Calculated properties

compound, case, method, remark, result
a-In-Ga-O (cation ratio In:Ga = 2:1), "In atom (bonded to 6 O; to 5 O without the defect; 2.71 Å from the defect) at interstitial H (charge -1; as a hydroxyl; nearest metals In at 2.5 Å, In at 2.7 Å, In at 2.7 Å, In at 2.7 Å and In at 2.8 Å)", r²SCAN, "not checked against measurements; a learned potential made the glass; metals trap two of the electrons, and in HSE06 such forms are almost never as stable as charge +1; includes a lasting rearrangement of the glass; without the cell's charged background, about 0.2 eV higher per unit of positive charge; with the core hole its sign may differ", initial-state In 1s binding-energy shift (relative to its element's mean in the defect-free film) 0.04 eV; initial-state In 1s binding-energy shift (relative to the same atom without the defect) -0.32 eV
"hydroxylated α-Al2O3(0001), with 15.3 bridging OH per nm²", "band of the Al-O stretch of OH bonded to two Al (mixed with the bend of OH bonded to two Al; one mode per cell) at the reacting site before the step O-H* + (O)2MoF4* → (O)3MoF3* + HF (earlier: MoF6 binds at O-H and loses F as HF, then the grafted group loses F as HF to another O-H), 1.4 nm² cell", r²SCAN+rVV10, "not checked against measurements; less sure, as it couples to atoms that were held", "infrared intensity (per cell, field normal to the surface) 2.0 km/mol"